| Formula | Symmetry | Theory | Remark | Result |
|---|---|---|---|---|
| Ga2Al2BP5 | R3m | GFN1-xTB (tight binding) | - | GH 39.59 GPa; VRH Young's modulus 102.1 GPa; second-order elastic constant C11 132.8 GPa; second-order elastic constant C12 59.64 GPa; second-order elastic constant C13 43.99 GPa; second-order elastic constant C33 167.1 GPa |
| SnPtS4 | Imma | PET-MAD-S 1.6 (machine-learned potential) | - | GH 29.28 GPa; VRH Young's modulus 72.81 GPa; νH 0.243; longitudinal acoustic velocity (polycrystalline average) 3.975 km/s; aggregate shear-wave velocity VS 2.316 km/s; Debye characteristic temperature from elastic data 271.3 K |
| CdHgSb4S8 | C2/m | PET-OMat-S+D3(BJ) (machine-learned potential) | - | GH 15.29 GPa; VRH Young's modulus 40.07 GPa; largest normal-mode wavenumber at the simulation cell's Brillouin-zone center 328.5 cm^-1; HgSb2S4–CdSb2S4 mixing energy (C2/m endmembers as reference) 7.136 meV/atom; νH 0.310 |
| Rh2AgCu3 | P4/mmm | HSE06 | doubtful | GH 42.73 GPa; VRH Young's modulus 116.6 GPa; second-order elastic constant C11 186.5 GPa; second-order elastic constant C12 121.7 GPa; second-order elastic constant C13 127.2 GPa; second-order elastic constant C33 161.4 GPa |